DFT results

Cu1 Ru2 Ti6 Zn3 (#65) by AM05 (remark: doubtful: it includes the strain energy of another functional's geometry) → formation energy referenced to the P4/mmm phases of Ti2RuZn and Ti2CuZn -4.086 meV atom⁻¹